1. K3SbS4 in Cmc21: B3LYP (remark: the highest of several in any direction) longitudinal-optical (LO) phonon frequency at the Brillouin zone center 381 cm^-1
2. NiNb2O6 in Pbcn: DFT-r2SCAN E_coh 6.39 eV per atom